According to r²SCAN, Al3Ga5N4P4 (P1) (remark: doubtful) has an electron effective mass m* of 0.22 mₑ.

At the r2SCAN+SOC level, the (10-10) facet of Sc3RuPt2 (P-3m1) (11.8 Å slab) (remark: doubtful: it includes the strain energy of another functional's geometry) shows a surface formation energy of 1.70 J/m².

According to SCAN+rVV10, a neutral vacant molybdenum site (Va_Mo) (next to 3 Se and 3 Te) in TaMoSe2Te2 (P3m1) (periodic cell with 36 atoms) (remark: doubtful) has a total spin magnetic moment of the cell of 0.326 μ_B and a largest local magnetic moment (spin contribution) of 0.710 μ_B.

According to vdW-DF2, Zr substituting for Bi in CaBi2O4 (C2/m) (1 in 8) (remark: doubtful) has a total spin magnetic moment of the cell of 0.003 μ_B and a largest local magnetic moment (spin contribution) of 0.001 μ_B.

At the PBEsol level, MgZr4Se8 (C2/m) shows a DOS within ~0.4 eV of E_F of 0.372 states/eV per atom.

At the r²SCAN level, the (100) facet of Cu4Zn5 (I4/mmm) (7.9 Å slab) shows a surface formation energy of 1.59 J/m².

According to HSE06, the (100) facet of plutonium ditelluride (P4/nmm) (10.9 Å slab) has a computed VBM–CBM gap of 0.00 eV.

According to r²SCAN, Bi4SeTe5 (Imm2) has a formation enthalpy of -0.07 eV/atom.

At the PBEsol level, a ruthenium-for-cobalt substitution (Ru_Co) (11-fold site) in Co3Ga4 (R-3m) (1-in-12 replacement) shows a unit cell dimension a of 4.021 Å, a lattice constant c of 19.31 Å, an average bond length at the dopant site (11 nearest neighbors) of 2.590 Å and an atomic volume change ΔΩ/Ω_0 of 1.602 %.

According to r2SCAN+D3(BJ), a neutral vacant tellurium site (Va_Te) (site 2 of 7) in HgZn7SeTe7 (Pm) (32-atom supercell, referenced to the pure elements) has a defect formation energy of 3.37 eV.

At the DD-PBE0 level, a neutral yttrium-on-thallium antisite defect (Y_Tl) (site 1 of 2) in AcYTl2Se4 (P2/m) (periodic cell with 32 atoms) (remark: doubtful: the moment doesn't fit the electron count, so bands are partly filled on this k-mesh) shows a computed widest gap in the density of states around E_F of 1.513 eV, a computed occupied-unoccupied gap of 0.000 eV, a total spin magnetic moment of the cell of 1 μ_B and a largest local magnetic moment (spin contribution) of 0.080 μ_B.

At the r²SCAN level, a gold-for-platinum substitution (Au_Pt) (next to 3 Pt and 9 Rh) in Rh7Pt5 (C2/m) (20% Au-doped) shows a DOS within ~0.4 eV of E_F of 1.532 states/eV per atom.